amorphous 1:1:4 indium-gallium-zinc oxide, O atom (bonded to 1 Ga and 2 Zn; 2.89 Å from the defect) at an O vacancy holding one H (charge +1; as H on metal; the missing O was bonded to 1 In, 1 Ga and 2 Zn; nearest metals Ga at 1.8 Å, Zn at 2.0 Å, In at 2.5 Å, Zn at 2.6 Å and Ga at 3.2 Å); r2SCAN (remark: not checked against measurements; a learned potential made the glass; without the cell's charged background, about 0.2 eV higher per unit of positive charge; with the core hole its sign may differ); initial-state contribution to the O 1s binding energy shift from the average over O atoms in the defect-free film: 0.09 eV; defect-induced initial-state shift in the O 1s binding energy of the same atom: 0.04 eV
amorphous 2:3:1 indium-gallium-zinc oxide, O atom (bonded to 1 In and 2 Ga; 3.47 Å from the defect) at interstitial H (charge -1; as a hydroxyl; nearest metals Ga at 2.6 Å, Ga at 2.6 Å, Ga at 2.8 Å, Ga at 3.4 Å and Zn at 3.4 Å); r2SCAN (remark: not checked against measurements; a learned potential made the glass; it may ionize in a larger cell; metals trap two of the electrons, and in HSE06 such forms are almost never as stable as charge +1; without the cell's charged background, about 0.2 eV higher per unit of positive charge; with the core hole its sign may differ); initial-state contribution to the O 1s binding energy shift from the average over O atoms in the defect-free film: 0.15 eV; defect-induced initial-state shift in the O 1s binding energy of the same atom: -0.02 eV
amorphous In₂O₃ (a-In₂O₃), O atom (bonded to 4 In; to 3 In without the defect; 2.65 Å from the defect) at interstitial H (charge -1; as a hydroxyl; nearest metals In at 2.6 Å, In at 2.7 Å, In at 2.7 Å, In at 2.9 Å and In at 3.5 Å); r2SCAN (remark: not checked against measurements; a learned potential made the glass; it may ionize in a larger cell; metals trap two of the electrons, and in HSE06 such forms are almost never as stable as charge +1; includes a lasting rearrangement of the glass; without the cell's charged background, about 0.2 eV higher per unit of positive charge; with the core hole its sign may differ); initial-state contribution to the O 1s binding energy shift from the average over O atoms in the defect-free film: 0.00 eV; defect-induced initial-state shift in the O 1s binding energy of the same atom: -0.21 eV
In-Ga-O in the amorphous phase (In:Ga at. ratio 1:1), O atom (neighbours Ga at 1.93 Å (which has 4 O), In at 2.12 Å (4 O), In at 2.18 Å (5 O), In at 2.42 Å (6 O); 2.65 Å from the defect) at an O vacancy with one H 4.3 Å away (charge -1; as H on metal; the missing O was bonded to 1 In and 2 Ga; the metals nearest to the vacant site are Ga at 1.6 Å, Ga at 1.7 Å, In at 1.8 Å, Ga at 2.7 Å and Ga at 4.2 Å); r2SCAN (remark: not checked against measurements; a learned potential made the glass; metals trap two of the electrons, and in HSE06 such forms are almost never as stable as charge +1; without the cell's charged background, about 0.2 eV higher per unit of positive charge; with the core hole its sign may differ); initial-state contribution to the O 1s binding energy shift from the average over O atoms in the defect-free film: 0.64 eV; defect-induced initial-state shift in the O 1s binding energy of the same atom: 0.47 eV